{"formula": "NaLa2BiSeS", "sg": "R3m", "xc": "r2SCAN with the gap of HSE06, with independent particles", "k_film(248 nm)": 1.33, "n_film(248 nm)": 2.76}
{"formula": "Re3Ru2OsB9", "sg": "P3m1", "xc": "r2SCAN, with independent particles", "k_film(248 nm)": 2.31, "n_film(248 nm)": 3.10}